Computed values

We ran HSE06 + SOC on electrons in orthorhombic PtCuPS2 (Cmc21) and found that its S at carrier concentration 1e+18 cm⁻³ and T = 600 K is -665 μV/K, its S at carrier concentration 1e+19 cm⁻³ and T = 600 K is -476 μV/K, its S at carrier concentration 1e+20 cm⁻³ and T = 600 K is -290 μV/K and its S at carrier concentration 1e+21 cm⁻³ and T = 600 K is -133 μV/K.

When electrons in monoclinic Mg2BN2Br (C2/c) is calculated with r²SCAN + SOC, the S at carrier concentration 1e+18 cm⁻³ and T = 600 K is -449 μV/K, the S at carrier concentration 1e+19 cm⁻³ and T = 600 K is -256 μV/K and the S at carrier concentration 1e+20 cm⁻³ and T = 600 K is -95 μV/K.

When electrons in tetragonal ZnCa2N2 (I4/mmm) is calculated with r²SCAN + SOC (remark: The undoped crystal's own electrons and holes change the coefficient by 10 μV/K or more up to 10¹⁹ per cm³ at 900 K, and the second set's often at heavier doping and lower temperature too. Those values hang on the gap, and on giving electrons and holes the same relaxation time. r2SCAN usually makes a gap too narrow. HSE06 gives these bands a gap of 1.63 eV), the S at carrier concentration 1e+18 cm⁻³ and T = 600 K is -723 μV/K, the S at carrier concentration 1e+19 cm⁻³ and T = 600 K is -526 μV/K, the S at carrier concentration 1e+20 cm⁻³ and T = 600 K is -328 μV/K and the S at carrier concentration 1e+21 cm⁻³ and T = 600 K is -133 μV/K.

We ran HSE06 + SOC on electrons in wolframite-type gallium orthotantalate and found that its S at carrier concentration 1e+18 cm⁻³ and T = 600 K is -666 μV/K, its S at carrier concentration 1e+19 cm⁻³ and T = 600 K is -469 μV/K, its S at carrier concentration 1e+20 cm⁻³ and T = 600 K is -278 μV/K and its S at carrier concentration 1e+21 cm⁻³ and T = 600 K is -130 μV/K.

We ran HSE06 + SOC on electrons in orthorhombic IrScGe (Pnma) and found that its S at carrier concentration 1e+18 cm⁻³ and T = 600 K is 21 μV/K, its S at carrier concentration 1e+19 cm⁻³ and T = 600 K is 19 μV/K, its S at carrier concentration 1e+20 cm⁻³ and T = 600 K is -2 μV/K and its S at carrier concentration 1e+21 cm⁻³ and T = 600 K is -87 μV/K.

When electrons in Zr3SnO8 (I-42m) is calculated with HSE06 + SOC, the S at carrier concentration 1e+18 cm⁻³ and T = 600 K is -661 μV/K, the S at carrier concentration 1e+19 cm⁻³ and T = 600 K is -465 μV/K, the S at carrier concentration 1e+20 cm⁻³ and T = 600 K is -283 μV/K and the S at carrier concentration 1e+21 cm⁻³ and T = 600 K is -152 μV/K.

When electrons in tetragonal lanthanum oxytelluride (I4/mmm) is calculated with HSE06 + SOC, the S at carrier concentration 1e+18 cm⁻³ and T = 600 K is -784 μV/K, the S at carrier concentration 1e+19 cm⁻³ and T = 600 K is -586 μV/K, the S at carrier concentration 1e+20 cm⁻³ and T = 600 K is -388 μV/K and the S at carrier concentration 1e+21 cm⁻³ and T = 600 K is -189 μV/K.

We ran r²SCAN + SOC on holes in rhombohedral SnCa3Sr3S8 (R-3m) and found that its S at carrier concentration 1e+18 cm⁻³ and T = 600 K is 686 μV/K, its S at carrier concentration 1e+19 cm⁻³ and T = 600 K is 488 μV/K, its S at carrier concentration 1e+20 cm⁻³ and T = 600 K is 297 μV/K and its S at carrier concentration 1e+21 cm⁻³ and T = 600 K is 138 μV/K.

When electrons in La2NSeF (C2/m) is calculated with HSE06 + SOC, the S at carrier concentration 1e+18 cm⁻³ and T = 600 K is -645 μV/K, the S at carrier concentration 1e+19 cm⁻³ and T = 600 K is -448 μV/K, the S at carrier concentration 1e+20 cm⁻³ and T = 600 K is -259 μV/K and the S at carrier concentration 1e+21 cm⁻³ and T = 600 K is -110 μV/K.

We ran r²SCAN + SOC on electrons in triclinic ordered Ga1.75Al0.25O3 (P-1) and found that its S at carrier concentration 1e+18 cm⁻³ and T = 600 K is -422 μV/K, its S at carrier concentration 1e+19 cm⁻³ and T = 600 K is -230 μV/K and its S at carrier concentration 1e+20 cm⁻³ and T = 600 K is -79 μV/K.

We ran r²SCAN + SOC on holes in rhombohedral SnCu4P10 (R3m) (remark: The undoped crystal's own electrons and holes change the coefficient by 10 μV/K or more up to 10¹⁸ per cm³ at 600 K and up to 10¹⁹ at 900 K, and the second set's often at heavier doping and lower temperature too. Those values, of which some even have their sign reversed, hang on the gap, and on giving electrons and holes the same relaxation time. r2SCAN usually makes a gap too narrow. HSE06 gives these bands a gap of 1.04 eV) and found that its S at carrier concentration 1e+18 cm⁻³ and T = 600 K is 641 μV/K, its S at carrier concentration 1e+19 cm⁻³ and T = 600 K is 496 μV/K, its S at carrier concentration 1e+20 cm⁻³ and T = 600 K is 314 μV/K and its S at carrier concentration 1e+21 cm⁻³ and T = 600 K is 147 μV/K.

When holes in kermesite (antimony oxysulfide) is calculated with r²SCAN + SOC, the S at carrier concentration 1e+18 cm⁻³ and T = 600 K is 636 μV/K, the S at carrier concentration 1e+19 cm⁻³ and T = 600 K is 437 μV/K, the S at carrier concentration 1e+20 cm⁻³ and T = 600 K is 241 μV/K and the S at carrier concentration 1e+21 cm⁻³ and T = 600 K is 68 μV/K.

We ran HSE06 + SOC on holes in elpasolite cesium sodium yttrium fluoride (Fm-3m) (remark: The holes are so heavy that they may hop rather than move in bands, which the calculation assumes) and found that its S at carrier concentration 1e+18 cm⁻³ and T = 600 K is 906 μV/K, its S at carrier concentration 1e+19 cm⁻³ and T = 600 K is 707 μV/K, its S at carrier concentration 1e+20 cm⁻³ and T = 600 K is 509 μV/K and its S at carrier concentration 1e+21 cm⁻³ and T = 600 K is 314 μV/K.

When electrons in tetragonal RuNiTi2Sb2 (I-42d) is calculated with r²SCAN + SOC (remark: The undoped crystal's own electrons and holes change the coefficient by 10 μV/K or more up to 10¹⁹ per cm³ at 600 K and up to 10²⁰ at 900 K, and the second set's often at heavier doping and lower temperature too. Those values hang on the gap, and on giving electrons and holes the same relaxation time. HSE06 gives these bands a gap of 0.75 eV), the S at carrier concentration 1e+18 cm⁻³ and T = 600 K is -192 μV/K, the S at carrier concentration 1e+19 cm⁻³ and T = 600 K is -435 μV/K, the S at carrier concentration 1e+20 cm⁻³ and T = 600 K is -264 μV/K and the S at carrier concentration 1e+21 cm⁻³ and T = 600 K is -101 μV/K.

When holes in tetragonal InPd2Zr2Sb (I-42d) is calculated with HSE06 + SOC, the S at carrier concentration 1e+18 cm⁻³ and T = 600 K is 457 μV/K, the S at carrier concentration 1e+19 cm⁻³ and T = 600 K is 488 μV/K, the S at carrier concentration 1e+20 cm⁻³ and T = 600 K is 298 μV/K and the S at carrier concentration 1e+21 cm⁻³ and T = 600 K is 130 μV/K.

We ran HSE06 + SOC on electrons in chalcopyrite copper gallium disulfide (I-42d) and found that its S at carrier concentration 1e+18 cm⁻³ and T = 600 K is -378 μV/K, its S at carrier concentration 1e+19 cm⁻³ and T = 600 K is -191 μV/K and its S at carrier concentration 1e+20 cm⁻³ and T = 600 K is -62 μV/K.

We ran r²SCAN + SOC on holes in rhombohedral Cd2BaLi2Ge2 (R-3m) (remark: The undoped crystal's own electrons and holes change the coefficient by 10 μV/K or more up to 10²¹ per cm³ at 300 K, up to 10²¹ at 600 K and up to 10²¹ at 900 K, and the second set's often at heavier doping and lower temperature too. Those values, of which some even have their sign reversed, hang on the overlap, and on giving electrons and holes the same relaxation time. r2SCAN can close a real gap. HSE06 gives these bands no gap) and found that its S at carrier concentration 1e+18 cm⁻³ and T = 600 K is -15 μV/K, its S at carrier concentration 1e+19 cm⁻³ and T = 600 K is -15 μV/K, its S at carrier concentration 1e+20 cm⁻³ and T = 600 K is -14 μV/K and its S at carrier concentration 1e+21 cm⁻³ and T = 600 K is -7 μV/K.

When holes in monoclinic SbO2F (Cc) is calculated with r²SCAN + SOC (remark: The holes are so heavy that they may hop rather than move in bands, which the calculation assumes), the S at carrier concentration 1e+18 cm⁻³ and T = 600 K is 864 μV/K, the S at carrier concentration 1e+19 cm⁻³ and T = 600 K is 665 μV/K, the S at carrier concentration 1e+20 cm⁻³ and T = 600 K is 467 μV/K and the S at carrier concentration 1e+21 cm⁻³ and T = 600 K is 272 μV/K.

When holes in monoclinic Rb3BAs2 (C2/c) is calculated with r²SCAN + SOC, the S at carrier concentration 1e+18 cm⁻³ and T = 600 K is 698 μV/K, the S at carrier concentration 1e+19 cm⁻³ and T = 600 K is 500 μV/K, the S at carrier concentration 1e+20 cm⁻³ and T = 600 K is 304 μV/K and the S at carrier concentration 1e+21 cm⁻³ and T = 600 K is 126 μV/K.

We ran r²SCAN + SOC on holes in tetragonal titanium diantimonide (I4/mcm) (remark: The undoped crystal's own electrons and holes change the coefficient by 10 μV/K or more up to 10²¹ per cm³ at 300 K, up to 10²¹ at 600 K and up to 10²¹ at 900 K, and the second set's often at heavier doping and lower temperature too. Those values, of which some even have their sign reversed, hang on the overlap, and on giving electrons and holes the same relaxation time. HSE06 gives these bands no gap) and found that its S at carrier concentration 1e+18 cm⁻³ and T = 600 K is -27 μV/K, its S at carrier concentration 1e+19 cm⁻³ and T = 600 K is -26 μV/K, its S at carrier concentration 1e+20 cm⁻³ and T = 600 K is -21 μV/K and its S at carrier concentration 1e+21 cm⁻³ and T = 600 K is 49 μV/K.

When electrons in cubic cadmium(II) selenide (Fm-3m) is calculated with HSE06 + SOC, the S at carrier concentration 1e+18 cm⁻³ and T = 600 K is -74 μV/K, the S at carrier concentration 1e+19 cm⁻³ and T = 600 K is -184 μV/K and the S at carrier concentration 1e+20 cm⁻³ and T = 600 K is -105 μV/K.

When electrons in orthorhombic cesium trifluorostannate (Pnma) is calculated with r²SCAN + SOC, the S at carrier concentration 1e+18 cm⁻³ and T = 600 K is -709 μV/K, the S at carrier concentration 1e+19 cm⁻³ and T = 600 K is -511 μV/K, the S at carrier concentration 1e+20 cm⁻³ and T = 600 K is -314 μV/K and the S at carrier concentration 1e+21 cm⁻³ and T = 600 K is -130 μV/K.

When electrons in YMoN3 (Ama2) is calculated with HSE06 + SOC, the S at carrier concentration 1e+18 cm⁻³ and T = 600 K is -611 μV/K, the S at carrier concentration 1e+19 cm⁻³ and T = 600 K is -413 μV/K, the S at carrier concentration 1e+20 cm⁻³ and T = 600 K is -218 μV/K and the S at carrier concentration 1e+21 cm⁻³ and T = 600 K is -51 μV/K.

We ran r²SCAN + SOC on holes in monoclinic P2S7 (P21/c) and found that its S at carrier concentration 1e+18 cm⁻³ and T = 600 K is 682 μV/K, its S at carrier concentration 1e+19 cm⁻³ and T = 600 K is 484 μV/K, its S at carrier concentration 1e+20 cm⁻³ and T = 600 K is 286 μV/K and its S at carrier concentration 1e+21 cm⁻³ and T = 600 K is 103 μV/K.